Calculated properties

The (01-11) surface of Ni2Ga3 in P-3m1 was studied in RPBE (remark: on (01−11), O next to Ga, H to Ni), where its dissociative adsorption barrier of gas-phase H2O (RPBE) equals 0.64 eV, its dissociation barrier of adsorbed H2O (RPBE) equals 0.80 eV, its RPBE transition-state energy for H2O dissociation equals 0.64 eV and its dissociative chemisorption energy of H2O with fragments on neighbouring sites at the RPBE level equals -0.01 eV.
Within RPBE, the orthorhombic Ni2Pt9CuZn3Al(101) surface in No. 47 (remark: on the NiPt5ZnAl side of (101), O next to Al, H to Pt) is found to have a dissociative adsorption barrier of gas-phase H2O (RPBE) of 0.25 eV, a dissociation barrier of adsorbed H2O (RPBE) of 0.51 eV, a RPBE transition-state energy for H2O dissociation of 0.25 eV and a dissociative chemisorption energy of H2O with fragments on neighbouring sites at the RPBE level of -0.30 eV.
Within RPBE, the (111) surface of Pt3Al in Pm-3m (remark: on (111), O next to Al, H to Pt) is found to have a dissociative adsorption barrier of gas-phase H2O (RPBE) of 0.27 eV, a dissociation barrier of adsorbed H2O (RPBE) of 0.49 eV, a RPBE transition-state energy for H2O dissociation of 0.27 eV and a dissociative chemisorption energy of H2O with fragments on neighbouring sites at the RPBE level of -0.16 eV.
Within RPBE, the (0001) surface of Mg4Ti3N6 in R-3m (remark: on (0001), with the saddle 0.03 eV below the gas) is found to have a dissociative adsorption barrier of gas-phase H2O (RPBE) of 0.00 eV.
Within RPBE, the tetragonal ZnBeTe2(102) surface in No. 122 (remark: on (102), O next to Be, H to Te) is found to have a dissociative adsorption barrier of gas-phase H2O (RPBE) of 0.03 eV, a dissociation barrier of adsorbed H2O (RPBE) of 0.76 eV, a RPBE transition-state energy for H2O dissociation of 0.03 eV and a dissociative chemisorption energy of H2O with fragments on neighbouring sites at the RPBE level of -0.07 eV.
Within RPBE, the (001) surface of Y2RhGe6 in Cmce (remark: on (001), next to Ge) is found to have a dissociative adsorption barrier of gas-phase H2O (RPBE) of 0.60 eV, a RPBE transition-state energy for H2O dissociation of 0.60 eV and a dissociative chemisorption energy of H2O with fragments on neighbouring sites at the RPBE level of -0.13 eV.
Within RPBE, the rhombohedral Ta6Au5C4(0001) surface in No. 166 (remark: on (0001), next to Au) is found to have a dissociative adsorption barrier of gas-phase H2O (RPBE) of 1.85 eV, a RPBE transition-state energy for H2O dissociation of 1.85 eV and a dissociative chemisorption energy of H2O with fragments on neighbouring sites at the RPBE level of 1.56 eV.
Within RPBE, the tetragonal Ta2RuAu(001) surface in No. 129 (remark: on (001), nearest to Au) is found to have a dissociative adsorption barrier of gas-phase H2O (RPBE) of 1.72 eV and a RPBE transition-state energy for H2O dissociation of 1.72 eV.